{"compound": "NbCuAl", "space_group": "I4mm", "system": "(110) surface, 12.2 Å film", "method": "r2SCAN+SOC", "work function [eV]": 4.22}
{"compound": "AlB2-type HfB2", "space_group": "P6/mmm", "system": "(10-11) surface, 14.9 Å film", "method": "HSE03", "density of states within about 0.2 eV of the Fermi level [states/eV per atom]": 0.154}
{"compound": "delafossite AlCuO2", "space_group": "R-3m, #166", "system": "ruthenium-for-aluminum substitution (Ru_Al), substituted fraction x = 1/7", "method": "HSE", "computed widest gap near the Fermi level [eV]": 2.154, "computed gap between filled and empty levels [eV]": 2.154, "net spin moment of the cell [μB]": 1, "largest spin moment on one atom [μB]": 0.732}
{"compound": "In6N3PAs2", "space_group": "Cm, #8", "system": "oxygen-for-nitrogen substitution (O_N) (site 2 of 3), substituted fraction x = 1/9", "method": "MS-B86bl", "remark": "doubtful: it includes the strain energy of another functional's geometry", "substitution energy [eV]": -2.62}
{"compound": "CaMgRuH6", "space_group": "F-43m", "system": "Fe substituting for Ru, 1 in 4", "method": "LDA", "computed widest gap near the Fermi level [eV]": 1.731, "computed gap between filled and empty levels [eV]": 1.731}
{"compound": "Ti5Si3", "space_group": "P63/mcm", "system": "Bi substituting for Si, 1 in 18", "method": "r2SCAN+rVV10", "density of states within about 0.4 eV of the Fermi level [states/eV per atom]": 0.658}
{"compound": "Sc2Hf3N4", "space_group": "P-3m1", "system": "(10-11) surface, 10.8 Å film", "method": "BEEF-vdW", "computed band gap [eV]": 0.00}
{"compound": "Cd6ZnMg3S2Te8", "space_group": "P1, #1", "method": "HSE", "remark": "doubtful: it includes the strain energy of another functional's geometry", "energy of mixing from Mg2Cd3STe4 and Zn2Cd3STe4 in the Imm2 structure [meV/atom]": 0.955}
{"compound": "In2VTi3", "space_group": "Amm2, #38", "method": "rSCAN", "remark": "doubtful: it includes the strain energy of another functional's geometry", "formation energy [eV/atom]": -0.18}
{"compound": "2H-NiBaO3", "system": "tantalum-for-nickel substitution (Ta_Ni), substituted fraction x = 1/6", "method": "mBJ", "computed widest gap near the Fermi level [eV]": 1.935, "computed gap between filled and empty levels [eV]": 0.000}
{"compound": "Ba8SiGeBr8", "space_group": "P-1, #2", "method": "PET-OMAD-S (machine-learned potential)", "volume [Å³/atom]": 42.5}
{"compound": "AlZr5", "space_group": "P-62m, #189", "method": "rMS-RPBEl", "density of states within about 0.4 eV of the Fermi level [states/eV per atom]": 0.935}
{"compound": "Ga5Hf2", "space_group": "P4/mbm, #127", "method": "r²SCAN", "density of states within about 0.4 eV of the Fermi level [states/eV per atom]": 0.448}
{"compound": "Mn3Cr2V", "space_group": "P4/mmm, #123", "method": "PET-OMat-S (machine-learned potential)", "volume [Å³/atom]": 11.4}
{"compound": "AuCu3Pd", "space_group": "Cm, #8", "method": "GGA-PBEsol", "formation energy [eV/atom]": -0.08}
{"compound": "CaZn2GaAl", "system": "(100) film, about 10 Å thick ({100} on the underlying tetragonal axes), with Sn for the outermost Al", "method": "HSEsol", "computed band gap [eV]": 0.00}
{"compound": "V2HfO6", "space_group": "C2/m, #12", "system": "(110) slab, thickness t = 9.7 Å", "method": "HISS", "largest spin moment on one atom [μB]": 0.807}
{"compound": "MgTe", "space_group": "R3m, #160", "system": "phosphorus-for-tellurium substitution (P_Te) (site 3 of 3), substituted fraction x = 1/12", "measured": "undoped MgTe (zincblende, F-43m): band gap 3.4 eV (direct, low temperature)", "method": "HSE", "remark": "doubtful: a hybrid seldom loses a moment, so this one has probably kept a false state from its start", "computed widest gap near the Fermi level [eV]": 3.135, "computed gap between filled and empty levels [eV]": 0.000, "net spin moment of the cell [μB]": 0.000, "largest spin moment on one atom [μB]": 0.000}
{"compound": "NbLiO2", "space_group": "R3m, #160", "system": "(11-20) slab, thickness t = 5.8 Å", "method": "GGA-PBEsol", "remark": "doubtful: the gap is so narrow that the bands may be crossed or inverted", "computed smallest direct gap [eV]": 0.119}
{"compound": "PbLa2O5", "space_group": "Pbam, #55", "method": "MACE-MPA-0 (machine-learned potential)", "shear modulus (Hill average) [GPa]": 50.94, "Young's modulus (Hill average) [GPa]": 134.4, "highest zone-centre vibration of the computed cell [cm⁻¹]": 484.8, "Poisson's ratio (Hill average)": 0.319, "longitudinal speed of sound in a polycrystal [km/s]": 4.850, "transverse speed of sound in a polycrystal [km/s]": 2.500}
{"compound": "Al4Ni2Co3Ru3", "space_group": "P2/m, #10", "method": "GGA-PBEsol", "shortest distance between two atoms [Å]": 2.431}
{"compound": "USb2O6", "space_group": "C2/m, #12", "system": "2D slab, 2 layers thick", "method": "HSE06+D3(BJ)", "electron affinity [eV]": 3.39}
{"compound": "Cu2SrO3", "space_group": "Pmmn, #59", "system": "bromine-for-oxygen substitution (Br_O) (6-fold site), substituted fraction x = 1/24", "method": "r²SCAN", "density of states within about 0.4 eV of the Fermi level [states/eV per atom]": 0.309}
{"compound": "SnHf2S3Se3", "space_group": "P3m1, #156", "system": "indium-for-tin substitution (In_Sn), substituted fraction x = 1/4", "method": "r2SCAN+rVV10", "remark": "doubtful", "net spin moment of the cell [μB]": 0.372, "largest spin moment on one atom [μB]": 0.056}